Simulation summary

When ZrPbO₄ (110) [I4₁/a] (3.7 Å thick film) is calculated with PBEsol, the electron affinity (EA) is 5.62 eV.
When iridium incorporated on the platinum sublattice in ZrPt₂Ag [I4/mmm] (sublattice concentration 1/16) is calculated with r2SCAN, the DOS near E_F (about ±0.4 eV) is 0.355 states/eV per atom.
When AlP₃ (0001) [R-3m] (9.1 Å thick film) is calculated with r2SCAN, the electron affinity (EA) is 5.07 eV.
We ran HSE06 on Hf substituting for Sr (14-fold site) in Sr5Al6 [P-6m2] (1 in 20) (remark: doubtful: it includes the strain energy of another functional's geometry) and found that its substitutional energy is 0.64 eV.
We ran r2SCAN+rVV10 on Lu substituting for Pb in β-PbO2 [P42/mnm] (12.5% Lu) and found that its net μ_spin per cell is 0.922 Bohr magnetons and its largest local magnetic moment (spin contribution) is 0.147 Bohr magnetons.
When La₄SbSe₂S (110) [Imma] (6.1 Å thick film) is calculated with PBEsol, the surface energy σ is 0.57 J/m².
When Hf₂WTiC₄ (11-20) [R3m] (6.3 Å thick film) is calculated with HSE12s (remark: doubtful: it includes the strain energy of another functional's geometry), the surface energy σ is 3.47 J/m².
When the (11-20) surface of RaCa2As2 [P-3m1] (7.3 Å film) is calculated with MS0 (remark: doubtful: it includes the strain energy of another functional's geometry), the surface energy σ is 0.73 J/m².
We ran HSEsol on SrFeB [P4/nmm] and found that its net magnetization is 0.43 Bohr magnetons per atom.
When Na₂Li₂SrP₂ (11-20) [R-3m] (4.4 Å thick film) is calculated with PBEsol, the surface energy σ is 0.59 J/m².
We ran vdW-DF-cx on Sr₂IrO₃ (100) [Immm] (7.3 Å thick film) and found that its computed energy band gap is 0.00 eV.
When tungsten incorporated on the yttrium sublattice in thortveitite-type YDS (sublattice concentration 1/6) is calculated with r2SCAN, the net μ_spin per cell is 3 Bohr magnetons and the largest local magnetic moment (spin contribution) is 1.743 Bohr magnetons.
We ran LDA on cobalt incorporated on the platinum sublattice in A15 V₃Pt [Pm-3n] (sublattice concentration 1/8) and found that its DOS near E_F (about ±0.4 eV) is 1.261 states/eV per atom.
When LiCdInTeSe₂ [P1] is calculated with PBEsol, the bulk modulus is 34 GPa.
When the (101) surface of NbCrN [P4/nmm] (11.1 Å film) is calculated with vdW-DF-cx (remark: doubtful: it includes the strain energy of another functional's geometry), the surface energy σ is 3.95 J/m².
When double perovskite Ba₂InSbO₆ is calculated with DD-RSH-CAM, the computed largest E_g near the Fermi energy is 3.561 eV and the computed gap between the highest occupied and lowest unoccupied levels is 3.561 eV.
We ran SevenNet-0 (machine-learned potential) on Ca2Co3O8 [C2/m] and found that its V/N is 11.4 Å^3/atom.
We ran r2SCAN on InGa₄Bi [F-43m] and found that its heat of formation is 0.19 eV atom⁻¹.
When the (11-20) surface of Ti4C2SSe [P-6m2] (4.8 Å film) is calculated with r2SCAN+D3(BJ)-ATM, the computed energy band gap is 0.00 eV.
When ruthenium incorporated on the cobalt sublattice in TiMnCo₄ [F-43m] (sublattice concentration 1/16) is calculated with r2SCAN+rVV10 (remark: doubtful), the DOS near E_F (about ±0.4 eV) is 0.860 states/eV per atom, the electron spin polarization in an energy window around E_F is -52.61 %, the net μ_spin per cell is 36.8 Bohr magnetons and the largest local magnetic moment (spin contribution) is 3.803 Bohr magnetons.
When CrPt₆Cu [Fm-3m] is calculated with r2SCAN, the a-axis lattice constant is 7.775 Å.
When Ti₂Si (100) [I4/mcm] (12.2 Å thick film) is calculated with HSE06, the DOS near E_F (about ±0.2 eV) is 0.457 states/eV per atom.
When a neutral titanium vacancy in Ti₃ZnN [P6₃/mmc] (cell size N_atoms = 30) is calculated with optPBE-vdW, the DOS near E_F (about ±0.4 eV) is 0.657 states/eV per atom.
We ran r2SCAN on a neutral Al vacancy in TaCu2Al [P4/mmm] (32-atom cell, from the pure elements) and found that its formation enthalpy is 2.05 eV.